{"formula": "Zn4S2SeTe", "sg": "C2", "xc": "HSE06", "cell volume per atom [Å^3/atom]": 22.8}
{"formula": "SnPtS4", "sg": "P3m1", "xc": "r2SCAN+rVV10", "cell volume per atom [Å^3/atom]": 21.2}
{"formula": "ZrSn2S6", "sg": "P-3m1", "case": "on the lattice of ZrSn2Se6", "xc": "N12-SX", "theoretical E_gap [eV]": 2.07}
{"formula": "ZrMo4Se10", "sg": "P-3m1", "xc": "rVV10", "remark": "without LO-TO splitting", "top zone-centre optical mode [cm-1]": 277}
{"formula": "CePt", "sg": "Cmcm", "case": "+3.6% uniaxial strain along [100]", "xc": "PBEsol", "DOS near EF (about ±0.2 eV) [states/eV per atom]": 3.271, "Fermi velocity averaged over the Fermi surface [10⁵ m/s]": 1.217, "near-EF spin polarization [%]": 50.71, "largest atomic spin magnetic moment [Bohr magnetons]": 0.379, "energy difference ΔE with respect to the unstrained lattice [meV/atom]": 5.904, "tension-positive uniaxial stress [GPa]": 2.201}
{"formula": "C2I4O2Pt2", "sg": "C2/c", "case": "at 1 GPa", "xc": "rVV10", "hole effective mass (harmonic mean over directions) [m_e]": 1.682}
{"formula": "HfTiMoS6", "sg": "R3", "xc": "LDA", "DOS near EF (about ±0.2 eV) [states/eV per atom]": 0.591, "largest atomic spin magnetic moment [Bohr magnetons]": 0.000}
{"formula": "Cd5ZnS3Se3", "sg": "P3m1", "case": "-0.75% biaxial strain in the (10-10) plane", "xc": "PBEsol", "cell volume per atom [Å^3/atom]": 25.4}
{"formula": "Al2Ti2O7", "sg": "C2/c", "case": "+1.5% uniaxial strain along [001]", "xc": "HSE06+BSE", "binding energy E_bind of the lowest momentum-direct exciton [eV]": 1.494, "lowest bright exciton energy [eV]": 3.958, "refractive index at λ = 589 nm from the Bethe–Salpeter equation": 2.016}
{"formula": "TiMo4Ge3", "sg": "I4/mmm", "xc": "PBEsol", "frequency of the lowest Γ-point optical mode (negative values denote imaginary frequencies) [cm-1]": 85.72}
{"formula": "UPb2", "sg": "Cmmm", "xc": "PBEsol", "magnetic moment [Bohr magnetons per atom]": 0.90}
{"formula": "MnZnGa4O8", "sg": "F-43m", "xc": "PBEsol", "magnetic moment [Bohr magnetons per atom]": 0.36}
{"formula": "Ti3CoPt2Si3", "sg": "P3m1", "case": "+1% biaxial strain in the (0001) plane", "xc": "revTPSS", "DOS near EF (about ±0.2 eV) [states/eV per atom]": 0.596}
{"formula": "CaNiF5", "sg": "Immm", "xc": "AK13", "magnetic moment [Bohr magnetons per atom]": 0.00}
{"formula": "Pt4Ag3Sn", "sg": "I4/mmm", "case": "-2.4% biaxial strain in the (110) plane", "xc": "r2SCAN", "remark": "doubtful: the k-mesh, or the interpolation on it, may be too coarse", "DOS near EF (about ±0.2 eV) [states/eV per atom]": 0.327}
{"formula": "Pd4Ag2MgZn", "sg": "P4/mmm", "xc": "PET-MAD-S 1.6 (machine-learned potential)", "Hill shear modulus [GPa]": 39.17, "Young's modulus E in the Hill approximation [GPa]": 105.6, "C11 [GPa]": 167.8, "C12 [GPa]": 64.95, "C13 [GPa]": 110.9, "C33 [GPa]": 135.0}
{"formula": "Li3UO4", "sg": "Cmmm", "xc": "SevenNet-l3i5 (machine-learned potential)", "total energy with respect to the I4/mmm-ordered phase [meV/atom]": 53.99}
{"formula": "PuZn2", "sg": "Fd-3m", "xc": "HSE12", "DOS near EF (about ±0.2 eV) [states/eV per atom]": 0.974, "near-EF spin polarization [%]": 49.98, "largest atomic spin magnetic moment [Bohr magnetons]": 5.220}
{"formula": "2H-LiTaS2", "sg": "P63/mmc", "case": "-1.5% uniaxial strain along [1-100]", "xc": "r2SCAN", "lattice parameter a [Å]": 3.313, "length of lattice vector c [Å]": 12.94, "ρ [g/cm^3]": 6.744, "average distance from each atom to its closest neighbor [Å]": 2.491, "minimum distance from S to its nearest neighbors [Å]": 2.480, "maximum first-shell bond length around sulfur [Å]": 2.541}
{"formula": "Eu3Mg4Y", "sg": "P4/mmm", "xc": "PBEsol", "C13 [GPa]": 24.37, "C33 [GPa]": 36.82, "C44 [GPa]": 33.65, "largest atomic spin magnetic moment [Bohr magnetons]": 6.936, "ν (Hill average)": 0.245}
{"formula": "MgSiO3", "sg": "P21/c", "case": "+3% biaxial strain in the (100) plane, other dimensions held", "xc": "PBEsol", "energy difference ΔE with respect to the unstrained lattice [meV/atom]": 10.29, "mean in-plane stress σ∥ (positive = tensile) [GPa]": 4.489}
{"formula": "BaSrCuAsO", "sg": "Cm", "xc": "r2SCAN", "cell volume per atom [Å^3/atom]": 22.9}
{"formula": "C3H5N3O8", "sg": "Cmc21", "xc": "HSE06+D3(BJ)", "theoretical minimum direct energy gap [eV]": 5.786}
{"formula": "Sr4Al2Ge2BiAs", "sg": "Pm", "xc": "HSE06", "DOS near EF (about ±0.2 eV) [states/eV per atom]": 0.162}
{"formula": "bromellite (BeO)", "xc": "PBEsol", "static dielectric constant κ": 7.1, "experiment": "static permittivity = 6.5 (ceramic, at 1 MHz)"}
{"formula": "PbHg2ZnTe4", "sg": "I-4", "xc": "HSE06", "theoretical E_gap [eV]": 1.01}
{"formula": "PrRhNiPbSb", "sg": "P4/nmm", "xc": "PBEsol+DMFT", "largest lasting magnetic moment of any d shell in the paramagnetic regime [Bohr magnetons]": 0.128, "largest instantaneous d-shell moment m_inst [Bohr magnetons]": 1.174, "quasiparticle mass renormalization": 1.145}
{"formula": "ZrTiNi2Si2", "sg": "P-4m2", "xc": "HSE06", "theoretical E_gap [eV]": 0.97}
{"formula": "Hf2Zr3N4", "sg": "P-3m1", "case": "+1.5% biaxial strain in the (0001) plane", "xc": "r2SCAN", "cell volume per atom [Å^3/atom]": 13.4}
{"formula": "Fe2Co2Pt5Au3", "sg": "Cm", "xc": "EAM (force field)", "frequency of the lowest Γ-point optical mode (negative values denote imaginary frequencies) [cm-1]": 53.59}
{"formula": "Pb2CdSn2S5", "sg": "R-3m", "xc": "HSE06", "lattice parameter a [Å]": 4.109, "length of lattice vector c [Å]": 50.11, "ρ [g/cm^3]": 6.284, "average distance from each atom to its closest neighbor [Å]": 2.885, "minimum distance from Sn to its nearest neighbors [Å]": 2.900, "maximum first-shell bond length around tin [Å]": 2.906}
{"formula": "C6H8F4Hg2N2", "sg": "P-1", "xc": "optB88-vdW", "remark": "doubtful", "hole effective mass (harmonic mean over directions) [m_e]": 1.855}